Calculated properties

| crystal | system | theory | remark | equilibrium charge state for E$_F$ = E$_{VBM}$ of 4H-SiC [e] | stable charge state at the CBM of 4H-SiC [e] |
|---|---|---|---|---|---|
| C dangling bond (backed by three C, a C on a Si site of the top layer) with added NH2 near the interface of SiO2 on the polar faces of 4H-SiC (model 4) | 1.1 Å from the SiO$_2$/4H-SiC(0001) Si-face interface (interface 1), on the 4H-SiC side | HISS | one site in one model; shallow levels aren't counted; a lower structure may be missing; the defect moves or rebonds away from this site; its depth differs with its charge | 1 | 0.00 |